compound; space group; functional; calculated band gap by G0W0, before the exciton [eV]
InTeS; P21/c; G0W0 from r²SCAN, before the exciton; 1.57